Compound; Symmetry; lab value; Functional; ΔEf [eV atom⁻¹]
PaB6; Pm-3m, #221; -; r²SCAN; -0.41
ScYS2; Fd-3m, #227; -; GGA-PBEsol; -2.07
MoRuP2; P63/mmc; -; r²SCAN; -0.57
Ga2CaBr5Cl; P212121, #19; -; r²SCAN; -1.41
ZnLa2Sb; Fm-3m, #225; -; r2SCAN+rVV10; -0.72
YH3; Fm-3m, #225; YH3 (P-3c1): formation enthalpy -64 kcal/mol, or -0.694 eV/atom (298.15 K); r²SCAN; -0.63
GaAuTi; F-43m, #216; -; r²SCAN; -0.47
PaOsPO; P4/nmm; -; r²SCAN; -2.01
In2ZnZr; P4/mmm, #123; -; r²SCAN; -0.35
MnCuP2S6; C2, #5; -; r2SCAN+rVV10; -0.46
IrThC; P42/mmc, #131; -; GGA-PBE; -0.54
NbCsN2; Fd-3m, #227; -; r²SCAN; -1.01
NbTaNa2O6; R3, #146; -; r2SCAN+rVV10; -2.83
ZrSb2; P4/nmm, #129; -; r2SCAN+rVV10; -0.60
AlNd3N; Pm-3m, #221; -; r2SCAN+rVV10; -0.92
LaY3I2O12Cl2; P21212; -; r²SCAN; -2.15